{"compound": "isolated neutral Xe–Os diatomic system", "system": "lowest-energy electronic solution found, vs. two non-interacting atoms", "method": "scalar-relativistic Hartree-Fock", "remark": "not checked against measurements", "interaction energy at a separation of 0.4 Å [eV]": 8719.6, "interaction energy at a separation of 0.45 Å [eV]": 6058.6, "interaction energy at a separation of 0.5 Å [eV]": 4363.4, "interaction energy at a separation of 0.6 Å [eV]": 2433.9, "interaction energy at a separation of 0.7 Å [eV]": 1412.9, "interaction energy at a separation of 0.8 Å [eV]": 844.6}
{"compound": "4H-silicon carbide", "space_group": "P6₃mc, No. 186", "system": "nitrogen replacing carbon neighboring hydrogen in an interstitial position, 4H polytype, charge +1, spin 1/2, on the quasi-cubic site of C, about Cs symmetry, nucleus: Si with 4 C at 1.87 to 1.89 Å, 2.46 Å from the atom with the most spin", "method": "DD-PBE0 on HSE06 geometries", "remark": "this charge is never the stable one", "N↑ − N↓ in the atom's Voronoi cell [electrons]": 0.006}
{"compound": "Si(001)–SiO₂ interface model 2", "system": "added N atom (bonded to 1 H at 1.01 Å and 2 Si at 1.70 Å; 1.3 Å into the Si from the interface) at a regular Si-Si bond with added NH (charge 0; 1.4 Å into the Si from the interface) in a stack", "method": "r2SCAN ΔSCF on HSE06 geometries", "remark": "atoms' shifts narrowly missed their lab check; one small model of the interface", "E_VBM(Si) − E_CL(N 1s), calibrated to one experimental line [eV]": 397.30}
{"compound": "porous organosilicate glass (SiCOH) with two methyl groups to three Si (modelled as Si27C18O45H54)", "system": "reaction Si-CH3 + H2 → Si-H + CH4 of one molecule with one Si-CH3 bond, at one 1.84 Å bond picked for a low transition state, with the attacked Si bonded to 3 O and 1 C, and the leaving C to 3 H and 1 Si at angles of 110°, 111° and 111° to the bond", "method": "rev-vdW-DF2 on r2SCAN+rVV10 geometries", "remark": "barely checked against measurements; the glass is a bond-switching model; other bonds change too; probably about 0.2 eV too low, to judge by coupled cluster on molecules", "reaction barrier measured from the free molecule and the empty glass [eV]": 2.89, "E_act with respect to the molecule's most favorable state next to the bond [eV]": 2.97}
{"compound": "HfO₂ in the monoclinic P21/c phase with cation-site fractions of 3.12% La and 3.12% Gd and a compensating O-site vacancy fraction of 1.56%", "system": "zero pressure, one Hf₃₀LaGdO₆₃ SQS", "method": "r2SCAN+rVV10", "ECN(La)": 5.8, "average length of bonds to La [Å]": 2.359, "ECN(Hf)": 6.6, "average length of bonds to Hf [Å]": 2.125, "ECN(Gd)": 6.8, "average length of bonds to Gd [Å]": 2.277}
{"compound": "gaseous CF3", "method": "PBE0-D3(BJ)", "C-F internuclear separation (center-ligand) [Å]": 1.313, "intrinsic atomic orbital partial charge on the central carbon [e]": 0.79, "Q_Bader of the central C [e]": 1.95}
{"compound": "originally bare m-ZrO₂(-111) slab with 3.0 S atoms/nm² substituted on O sites", "system": "simulation cell with a 1.33 nm² cross-section parallel to the surface", "method": "HSE06//r2SCAN+rVV10", "vacuum potential energy step change from the unmodified surface, relative to the deep-slab potential [eV]": 0.96}
{"compound": "a-InGaZnO₄", "system": "In atom (bonded to 5 O and 1 H; to 6 O without the defect; 2.21 Å from the defect) at an O vacancy holding one H (charge +1; as H on metal; the missing O was bonded to 3 In and 1 Zn; nearest metals In at 2.1 Å, In at 2.3 Å, In at 2.4 Å, Zn at 2.4 Å and Zn at 3.0 Å)", "method": "DFT-r2SCAN", "remark": "such values missed their lab check, which had only other elements; a learned potential made the glass", "C_Q(¹¹⁵In) [MHz]": 211, "η_Q": 0.52}
{"compound": "gaseous HfPhCl3", "system": "name: trichloro(phenyl)hafnium", "method": "ωB97M-V without VV10//ωB97X-D3(BJ)", "remark": "not checked against measurements", "isotropic static electronic polarizability [Å3]": 22.7}
{"compound": "PtF₄(ads) on PtSi(011) (b < a < c setting) with outermost Si layer", "method": "rev-vdW-DF2", "remark": "this method missed its lab check on binding energies", "adsorption free energy in the harmonic approximation at 200 °C and 10 Pa [eV]": -4.22, "adsorption free energy in the harmonic approximation at 300 °C and 10 Pa [eV]": -3.96, "adsorption free energy in the harmonic approximation at 400 °C and 10 Pa [eV]": -3.70}
{"compound": "Br atom loss from gaseous IrBr(CO) to form Ir(CO)", "method": "CCSD(T)//ωB97X-D3(BJ)", "remark": "not checked against measurements", "bond strength (BDE, 0 K) [eV]": 2.76}
{"compound": "electron-attachment-induced CO loss from gas-phase GaBr₃(CO) giving GaBr₃⁻", "method": "ωB97M-V//ωB97X-D3(BJ)", "remark": "not checked against measurements", "thermodynamic threshold (T = 0 K) [eV]": -1.79}
{"compound": "dissociative electron capture by gaseous SnCl(OH)₃ to give Sn(OH)₃⁻ and atomic chlorine", "method": "ωB97M-V//ωB97X-D3(BJ)", "remark": "not checked against measurements", "thermodynamic threshold (T = 0 K) [eV]": 0.73}
{"compound": "isolated neutral Sc–Ga diatomic system", "system": "head-on approach along the lowest potential curve found, at the stated c.m. energy", "method": "scalar-relativistic CCSD(T)", "remark": "not checked against measurements", "classical turning point at 1 eV [Å]": 2.069, "classical turning point at 3 eV [Å]": 1.869, "classical turning point at 10 eV [Å]": 1.564, "classical turning point at 30 eV [Å]": 1.284, "classical turning point at 100 eV [Å]": 0.996, "classical turning point at 300 eV [Å]": 0.740}
{"compound": "non-crystalline In–Ga–Zn oxide with [In]:[Ga]:[Zn] = 5:1:3", "system": "Ga atom (bonded to 4 O; 3.54 Å from the defect) at interstitial H (charge +1; as a hydroxyl; nearest metals Zn at 2.4 Å, In at 2.5 Å, In at 2.8 Å, In at 3.0 Å and In at 3.1 Å)", "method": "LAK on r2SCAN geometries", "remark": "such values missed their lab check; a learned potential made the glass; the sign means little, as η is near 1", "nuclear quadrupole coupling constant C_Q of ⁷¹Ga [MHz]": 17.9}
{"compound": "hydrogen interstitial (H_i) in amorphous In-Zn oxide with In:Zn = 2:1", "method": "DFT-r2SCAN", "remark": "a learned potential made the glass; the activation energy is too high, to judge by measurements", "SD across samples of the long-range migration barrier (from the deepest site), charge +1 [eV]": 0.16}